Simulation summary

MACE-MPA-0 (machine-learned potential) gives a (100)-oriented CaBe$_2$Ge$_2$ surface [P4/nmm, no. 129] (6.0 Å slab) a specific surface energy of 0.8 J m-2.